Calculations on the Se vacancy (V(Se)) in Zr3Sn2Se8 (C2/m, monoclinic) (Wyckoff position 4i (0.38, 0, 0.56), at the chemical potential limit that most favours the defect) with r²SCAN+rVV10 with HSE06 band edges (remark: further charges may be stable) yield a defect formation energy at mid-gap of 1.16 eV. Calculations on Ru on Ga's site in wurtzite GaN (P63mc) (in the growth that favours it most) with r²SCAN with HSE06 band edges (remark: further charges may be stable) yield a defect formation energy at mid-gap of 4.35 eV.